Simulation summary

MACE-MPA-0 (machine-learned potential) predicts that ordered Ba0.5Sr0.5TiO3 (Imm2) has an alloy formation enthalpy from the Amm2 parent compounds BaTiO3 and SrTiO3 of 7.947 meV/atom.